Computed values

Ir(111)-(2×2) with 0.25 ML of O in fcc sites, O atom (bonded to C, and to Ir of the surface) of intact adsorbed Co(CO)3(NO), surface concentration Γ = 0.98 nm⁻²; PBEsol ΔSCF on r2SCAN+rVV10 geometries (remark: its lab check passed, but had no case like this; partly dissociated, with a bond stretched by over 18%; at best metastable, as a reacted form is lower); O 1s core-level binding energy (CLBE, Fermi-level reference, aligned to one measured peak) 530.83 eV
α-cristobalite SiO2(101) slab with single (Q3) silanols at a coverage of 4.9 nm⁻², surface O atom (bonded to H and Si, and to Sr of the adsorbate; 0.1 Å above the adsorbate-free surface's top heavy atom) beside intact adsorbed Sr(C5Me5)2, surface concentration Γ = 0.61 nm⁻²; PBEsol ΔSCF on r2SCAN+rVV10 geometries (remark: its lab check passed, but had no case like this; at best metastable, as a reacted form is lower); binding energy E_b of the oxygen 1s level with respect to the vacuum level of the surface without adsorbates (calibrated to one measured line) 538.50 eV; O 1s chemical shift referenced to the substrate's own O 1s line 0.56 eV
amine-functionalized monoclinic HfO2(001) bearing 3.8 bridging NH2 and 3.8 bridging OH groups per square nanometer, O atom (in C6O6W; bonded to C, and to 2 Hf of the surface) of reacted W(CO)6 (turned into C6H2NO6W (with NH2 from the slab, on Hf)), surface concentration Γ = 0.95 nm⁻²; r2SCAN ΔSCF on r2SCAN+rVV10 geometries (remark: its lab check passed, but had no case like this; the surface is metastable, as it has a lower form; other products may be lower); binding energy E_b of the oxygen 1s level with respect to the vacuum level of the surface without adsorbates (calibrated to one measured line) 536.34 eV; O 1s chemical shift referenced to the substrate's own O 1s line 1.63 eV; O 1s core-level shift excluding final-state screening, relative to the same line of the substrate 1.09 eV; final-state contribution to the O 1s core-level shift relative to the substrate peak 0.54 eV
Si(100)-(2×1) slab with one OH at the same end of every dimer in a row and one H at the opposite end, surface O atom (bonded to H and Si, and to Al of the adsorbate; donating an H bond to O; level with the adsorbate-free surface's top heavy atom) beside intact adsorbed AlMeCl2, surface concentration Γ = 0.85 nm⁻²; PBEsol ΔSCF on r2SCAN+rVV10 geometries (remark: its lab check passed, but had no case like this; the surface is metastable, as it has a lower form); binding energy E_b of the oxygen 1s level with respect to the vacuum level of the surface without adsorbates (calibrated to one measured line) 537.64 eV